Simulation summary

* Ta2VN3 [Cm]: DFT-HSE06 calculated Eg 0.0 eV
* ZrAuCuAl [F-43m]: HISS calculated Eg 0.0 eV